| crystal | symmetry | functional | remark | result |
|---|---|---|---|---|
| Fe$_7$Ge | No. 225 | r²SCAN+rVV10 | - | formation energy 0.02 eV per atom |
| bixbyite-type Tm$_2$S$_3$ | - | r2SCAN | - | formation energy -2.41 eV per atom |
| Mn$_3$Si$_6$O$_{16}$ | No. 1 | r²SCAN+U+rVV10 | - | volume 12.4 Å³ per atom |
| MgMoN2 | R3m | r2SCAN | - | magnetic moment 0.00 μB per atom |
| BaBe$_2$BO$_3$F$_3$ | No. 182 | HSE06 | - | computed least direct gap 8.08 eV |
| Ga$_2$CoMn$_3$ | No. 65 | r2SCAN | - | density 7.37 g/cm³; energy above competing phases 15 meV/atom; cohesive energy 3.60 eV/atom; states at Fermi level 0.32 per eV per atom |
| TiVRuAl | F-43m | r2SCAN | - | volume 14.5 Å³ per atom |
| Fe$_6$Sc$_3$YSi$_2$ | No. 156 | r2SCAN | - | volume 15.0 Å³ per atom |
| Ru$_3$Ba$_2$O$_9$ (100) | No. 197 | r2SCAN | - | work function 3.02 eV |
| MnAuF3 | P1 | r²SCAN+U | the magnetic order is undecided | largest atomic moment 4.19 μB; magnetisation 0.05 T; size of the spin polarisation at Fermi level 1 %; lead of parallel spins over the best other order -1 meV per magnetic atom |
| eta-Mn3N2 | I4/mmm | PBEsol+DMFT at 600 K, paramagnetic | - | largest instantaneous local moment along one axis by DMFT 4.29 μB; paramagnet's largest lasting local moment along one axis by DMFT 4.20 μB; paramagnet's gap by DMFT 0.0 eV |
| WBO$_4$ | No. 141 | r²SCAN+U | - | volume 8.9 Å³ per atom |
| Sc$_2$YNdO$_6$ | No. 146 | r2SCAN | - | formation energy -3.79 eV per atom |
| MoV$_2$O$_5$ | No. 9 | r²SCAN+U | - | volume 10.9 Å³ per atom |
| LiCoPd2 | P-6m2 | r2SCAN | - | density 8.46 g/cm³; energy above competing phases 143 meV/atom; cohesive energy 3.74 eV/atom; states at Fermi level 0.56 per eV per atom |
| TiPb$_2$O$_6$ | No. 13 | r²SCAN+rVV10 | - | volume 12.3 Å³ per atom |